When a sheet of HfSnS2Se2 (space group No. 6) (1-layer slab) is calculated with HSEsol (remark: doubtful: the run may have ended in a false, metastable or unconverged electronic or spin state), the work function φ is 6.42 eV.

Experiment gives NiSi (Pnma) a work function of 4.7 eV. We ran PBE on the (0 0 1) MnP-type nickel monosilicide surface (8.4 Å thin film) and found that its work function φ is 4.45 eV.

We ran PBEsol on the (10-10) surface of Zr2TiN3 (space group P-3m1) (10.9 Å film) and found that its work function φ is 3.59 eV.

We ran PBEsol on the (1 0 0) facet of lanthanum nickel germanide LaNi2Ge2 (space group No. 139) (8.3 Å thin film) and found that its work function φ is 3.96 eV.

When the (1 0 0) facet of Fe-Co-Ni compound FeCoNi (space group No. 107) (6.1 Å thin film) is calculated with r2SCAN, the work function φ is 4.29 eV.

When a (100) film of hafnium monosilicide (HfSi) (~14 Å thick, outermost Hf replaced by Zr) is calculated with PBE, the work function φ is 2.62 eV.

We ran PBE on the (1 0 1) facet of Zr-Cu-Hg compound Zr4CuHg (space group No. 123) (6.2 Å thin film) and found that its work function φ is 3.41 eV.

When the (11-20) facet of cadmium nickel selenide CdNiSe2 (space group No. 160) (6.1 Å thin film) is calculated with PBEsol, the work function φ is 5.07 eV.

When a sheet of tin hydride Sn3H (Br substituted for the outermost H atoms) is calculated with PBEsol, the work function φ is 5.71 eV.

We ran PBE on a (0001) film of tantalum disilicide (TaSi2) (roughly 9 angstroms thick) and found that its work function φ is 4.35 eV.

We ran r2SCAN on the (010) surface of Hf2TiC3 (space group Cmmm) (20.3 Å film) and found that its work function φ is 4.29 eV.

When the (1 0 0) facet of titanium(II) selenide (TiSe) (space group No. 62) (6.4 Å thin film) is calculated with PBEsol, the work function φ is 4.70 eV.